DFT results

1. Zr2S3Se, sheet: GFN1-xTB (tight binding) (remark: doubtful) CBM effective mass 6.73 mₑ
2. Ge4Se3S (P-1): r2SCAN meta-GGA CBM effective mass 0.24 mₑ
3. HgZn2S3 (P3m1, No. 156), +1% biaxial strain in the (0001) plane: DFT-LDA CBM effective mass 0.10 mₑ
4. Cs2SnICl5 (I4mm, No. 107): GLLB-SC CBM effective mass 0.68 mₑ
5. HfTi3O8 (Cm): GFN1-xTB (tight binding) CBM effective mass 2.10 mₑ
6. HfZr3S8, sheet: AM05 CBM effective mass 0.42 mₑ
7. Sc3Al2N5 (R-3m, No. 166), +4.5% shear strain between [1-100] and [0001]: GGA-PBEsol (remark: doubtful: the gap is so narrow that the bands may be inverted) CBM effective mass 0.33 mₑ
8. In3Al2P5 (I-4m2, No. 119): AM05 CBM effective mass 0.17 mₑ
9. LaLuAl2O6 (Pmma, No. 51), -1.2% biaxial strain in the (010) plane: PBE+D3(BJ) CBM effective mass 0.67 mₑ
10. BaSrZr2O6 (P4/mmm): DFT-LDA CBM effective mass 0.47 mₑ
11. Ga5AlN6 (Cm, No. 8), +4.5% biaxial strain in the (100) plane, other dimensions held: GGA-PBE CBM effective mass 0.14 mₑ
12. Be2TiGeO6 (R3, No. 146): PBEsol+U (remark: doubtful) CBM effective mass 3.81 mₑ
13. GaLuO3 (R32, No. 155): GGA-PBE CBM effective mass 0.30 mₑ
14. thortveitite-type Ca2As2O7 (C2/m): GGA-PBE CBM effective mass 0.54 mₑ
15. Sn6C5Ge (R3, No. 146): GGA-PBEsol (remark: doubtful: the gap is so narrow that the bands may be inverted) CBM effective mass 0.05 mₑ
16. Ca2ZnN2 (I4/mmm, No. 139), +1.6% biaxial strain in the (001) plane: GGA-PBEsol CBM effective mass 1.29 mₑ
17. bütschliite K2CaC2O6, -1% biaxial strain in the (0001) plane: GGA-PBE CBM effective mass 0.71 mₑ
18. TlSbO3 (R-3, No. 148), on the lattice of KSbO3: r2SCAN+rVV10 CBM effective mass 0.94 mₑ
19. Ga3P2As (Imm2), -1.2% uniaxial strain along [001]: r2SCAN meta-GGA CBM effective mass 0.31 mₑ
20. CdPTe3 (C2/m, No. 12), -2.25% uniaxial strain along [100], other dimensions held: PBE+D3(BJ) (remark: doubtful: the gap is so narrow that the bands may be inverted) CBM effective mass 0.31 mₑ
21. ScGa2AlO6 (Cm, No. 8), +1.5% biaxial strain in the (100) plane: GGA-PBE CBM effective mass 0.34 mₑ
22. LiGaSTe (R3m, No. 160): GGA-PBEsol CBM effective mass 0.27 mₑ
23. SnSi3O8 (Cmmm, No. 65): GGA-PBEsol CBM effective mass 0.35 mₑ
24. Cd2SSe (P-4m2), -3.6% biaxial strain in the (001) plane, other dimensions held: PBE+rVV10L CBM effective mass 0.09 mₑ